Formula & Space group & System & Theory & Remark & Surface energy [J/m2] \\
\hline
MgTiS2 & P63/mmc & (10-14) surface & r²SCAN & - & 0.95 \\
hexagonal Sr3SiO5 (21-32) & P6_3mc, #186 & - & r²SCAN & perhaps lowered by a distortion & 1.16 \\
cubic LiSm4Ni (311) & F-43m, #216 & ISPIN = 1 & r²SCAN & - & 0.97 \\
cubic ThScCu4 (100) & F-43m, #216 & - & r²SCAN & - & 1.31 \\
triclinic Zn8Be8Ge16PN31 (10-1) & P1, #1 & - & r²SCAN & - & 1.94 \\
tetragonal Pd2Cu10AgAu11 (001) & P4/mmm, #123 & - & r²SCAN & - & 0.89 \\
orthorhombic CuV2O6 (10-1) & Cmmm, #65 & - & r²SCAN & - & 0.31 \\
tetragonal Cd6SnSe4S4 (001) & P-42m, #111 & - & r2SCAN+rVV10 & - & 0.61 \\
monoclinic Ti6O11 (001) & C2/m, #12 & - & r²SCAN & - & 0.74 \\
tetragonal ZnAl2Te4 (102) & I-4, #82 & - & r2SCAN+rVV10 & - & 0.57 \\
tetragonal FeNb2O3 (210) & P4/mmm, #123 & - & PBEsol & - & 1.70 \\
CrVO4-type FeVO4 (112) & - & - & r2SCAN+U & - & 0.68 \\
antifluorite Rh2As (111) & - & - & r2SCAN+rVV10 & - & 1.87 \\
cubic WSi (210) & P2_13, #198 & - & r²SCAN & - & 2.57 \\
La2Sn2O7 & Fd-3m & (110) surface & r²SCAN & - & 1.24 \\
tetragonal BeZnGe2As4 (111) & P-42c, #112 & - & r²SCAN & - & 0.90 \\
hexagonal SnNbS2 (0001) & P6_3/mmc, #194 & - & r2SCAN+rVV10 & - & 0.60 \\
LaP & P63/mmc & (20-23) surface & r²SCAN & - & 0.90 \\
triclinic Na7SrAl8O15N (10-1) & P1, #1 & - & r²SCAN & - & 1.38 \\
tetragonal CuZn2AlSe4 (001) & I-42m, #121 & - & r²SCAN & - & 0.57 \\
tetragonal CuIn3P2S2 (001) & P-4m2, #115 & - & r²SCAN & - & 0.28 \\
TaP & P63/mmc & (20-21) surface & r²SCAN & - & 2.08 \\
Ru2O5 & C2/c & (11-1) surface & r²SCAN & - & 1.11 \\
hexagonal Au3Sn (10-12) & P6_3/mmc, #194 & - & r2SCAN+rVV10 & perhaps lowered by a distortion & 0.89 \\
Lu5Ag2Sb & I4/mcm & (114) surface & r2SCAN+rVV10 & - & 1.32 \\
tetragonal LaNi2B2C (110) & I4/mmm, #139 & ISPIN = 1 & r²SCAN & - & 1.48 \\
cubic ScHfOs2 (110) & Fm-3m, #225 & - & PBEsol & - & 2.63 \\
Bi3Ir3O11 & Pn-3 & (100) surface & r²SCAN & - & 1.07 \\
tetragonal TlLaMo2O8 (123) & I-4, #82 & - & r²SCAN & perhaps lowered by a distortion & 0.43 \\
hexagonal NaSnP (10-10) & P6_3mc, #186 & - & r²SCAN & - & 0.62 \\
orthorhombic K5Tl3O (100) & Immm, #71 & - & r2SCAN+rVV10 & - & 0.28 \\
Cr2VBO6 & Pnma & (011) surface & r²SCAN & - & 1.79 \\